Simulation summary

N on O's site next to Y on Zr's site in monoclinic ZrO2 in P21/c (charge +1, spin 1/2, on the O site with 3 Zr at a mean 2.09 Å, about C1 symmetry, nucleus: Zr with 7 O at 2.04 to 2.30 Å, 3.14 Å from the atom with the most spin) was studied in DD-PBE0 on HSE06 geometries, where its quadrupole interaction constant eQV_zz/h for zirconium-91 equals -36.2 MHz and its spin density integrated over the atom's Voronoi cell equals 0.011 electrons.
Within DD-PBE0 on HSE06 geometries, Ga on Hf's site next to La on Hf's site in HfZrO4 in Pc (polar orthorhombic phase, Hf and Zr in alternate (001) planes, charge -1, spin 1/2, about C1 symmetry, nucleus: Zr with 7 O at 2.05 to 2.32 Å, 2.15 Å from the atom with the most spin) (remark: this charge is never the stable one) is found to have a quadrupole interaction constant eQV_zz/h for zirconium-91 of 26.5 MHz and a spin density integrated over the atom's Voronoi cell of 0.006 electrons.